r²SCAN predicts that MoRuGe (space group Pnma, No. 62) has a maximum local moment m$_{max}$ of 0.86 μ_B, a μ$_{0M}$ of 0.00 T, a magnitude of the spin polarisation P at the Fermi energy of 0.0 % and a ferromagnetic stabilization energy relative to the lowest competing magnetic order of -25 meV per magnetic atom.